PbGe₂Br₆ (C2/m) / r2SCAN+rVV10 shifted to the HSE06 gap / refractive index at 589 nm (at 40° from a) 2.40 / refractive index at 589 nm (at 50° from c) 2.50 / refractive index at 589 nm (along b) 2.51
Cs2PuBr2Cl4 (I4/mmm) / r2SCAN+rVV10 shifted to the HSE06 gap / refractive index at 589 nm (across c) 1.79 / refractive index at 589 nm (along c) 1.84
Mg₃CoO₄ (Cmmm) / r2SCAN+U shifted to the HSE06 gap / refractive index at 589 nm (along a) 1.81 / refractive index at 589 nm (along b) 1.81 / refractive index at 589 nm (along c) 1.82
RbMgAuSe₂ (Cmme) / r2SCAN+rVV10 shifted to the HSE06 gap / refractive index at 589 nm (along a) 2.39 / refractive index at 589 nm (along b) 2.38 / refractive index at 589 nm (along c) 2.44
MnGeN2 (Pna21) / r2SCAN shifted to the HSE06 gap / refractive index at 589 nm (along a) 2.46 / refractive index at 589 nm (along b) 2.44 / refractive index at 589 nm (along c) 2.47
C₁₂H₁₆Cl₂N₄Ni (P2₁/c) / r2SCAN+rVV10 shifted to the HSE06 gap / refractive index at 589 nm (at 15° from a) 1.69 / refractive index at 589 nm (along b) 1.78 / refractive index at 589 nm (at 39° from c) 1.87
Rb₂LaCeSe₄ (P2/m) / r2SCAN+rVV10 shifted to the HSE06 gap / refractive index at 589 nm (perpendicular to the ab plane) 2.05 / refractive index at 589 nm (along b) 2.16 / refractive index at 589 nm (along a) 2.17
C₁₅H₂₀Cl₂SiZr (P1̄) / r2SCAN+rVV10 shifted to the HSE06 gap / refractive index at 589 nm (at 23° from b) 1.80 / refractive index at 589 nm (at 44° from c) 1.80 / refractive index at 589 nm (at 46° from c) 1.81
NaCaGdF₆ (P3) / r2SCAN shifted to the HSE06 gap / refractive index at 589 nm (across c) 1.48 / refractive index at 589 nm (along c) 1.49
Li₃RhH₄ (Cmcm) / r2SCAN shifted to the HSE06 gap / refractive index at 589 nm (along a) 0.73 / refractive index at 589 nm (along b) 2.22 / refractive index at 589 nm (along c) 2.28
Bi₂GeSe₄ (R3̄m) / r2SCAN+rVV10 shifted to the HSE06 gap / refractive index at 589 nm (across c) 6.58 / refractive index at 589 nm (along c) 5.47
Na2YAcS4 (P2/m) / r2SCAN+rVV10 shifted to the HSE06 gap / refractive index at 589 nm (perpendicular to the bc plane) 2.21 / refractive index at 589 nm (along b) 2.32 / refractive index at 589 nm (along c) 2.34
C₁₈H₁₇N₃S₂ (P2₁) / r2SCAN+rVV10 shifted to the HSE06 gap / refractive index at 589 nm (nearly perpendicular to the bc plane) 1.84 / refractive index at 589 nm (along b) 2.00 / refractive index at 589 nm (at 10° from c) 2.42
Sr₂CrRuO₆ (C2/m) / r2SCAN+U shifted to the HSE06 gap / refractive index at 589 nm (along b) 3.07 / refractive index at 589 nm (nearly perpendicular to the ab plane) 3.08 / refractive index at 589 nm (at 5° from a) 3.09
K3BS3O12 (Ibca) / r2SCAN shifted to the HSE06 gap / refractive index at 589 nm (along a) 1.53 / refractive index at 589 nm (along b) 1.53 / refractive index at 589 nm (along c) 1.52
IrSbSe (Pca21) / r2SCAN shifted to the HSE06 gap / refractive index at 589 nm (along a) 4.60 / refractive index at 589 nm (along b) 4.70 / refractive index at 589 nm (along c) 4.70
Sr₁₂Zn₂Co₆O₂₅ (C2/m) / r2SCAN+U shifted to the HSE06 gap / refractive index at 589 nm (along b) 1.54 / refractive index at 589 nm (along a) 1.61 / refractive index at 589 nm (perpendicular to the ab plane) 2.45
NdBi₂O₄I (P4/mmm) / r2SCAN shifted to the HSE06 gap / refractive index at 589 nm (across c) 2.65 / refractive index at 589 nm (along c) 2.47
K₃TiO₃(NH₂) (P1̄) / r2SCAN shifted to the HSE06 gap / refractive index at 589 nm (at 24° from c) 1.67 / refractive index at 589 nm (at 39° from a) 1.73 / refractive index at 589 nm (at 35° from b) 1.74
HfTiI6 (C2/m) / r2SCAN+U+rVV10 shifted to the HSE06 gap / refractive index at 589 nm (along c) 2.03 / refractive index at 589 nm (along b) 2.39 / refractive index at 589 nm (along a) 2.39
NaLiAg2Cl4 (Pmn21) / r2SCAN+rVV10 shifted to the HSE06 gap / refractive index at 589 nm (along a) 1.92 / refractive index at 589 nm (along b) 1.90 / refractive index at 589 nm (along c) 1.90
Rb₂CuHgCl₆ (I4/mmm) / r2SCAN+rVV10 shifted to the HSE06 gap / refractive index at 589 nm (across c) 2.45 / refractive index at 589 nm (along c) 2.17
C₂₀H₁₅AuN₂Sn (C2/c) / r2SCAN+rVV10 shifted to the HSE06 gap / refractive index at 589 nm (along b) 1.83 / refractive index at 589 nm (at 8° from c) 1.84 / refractive index at 589 nm (nearly perpendicular to the bc plane) 1.89
Zn₄AsNI₂ (I4̄) / r2SCAN shifted to the HSE06 gap / refractive index at 589 nm (across c) 2.75 / refractive index at 589 nm (along c) 2.61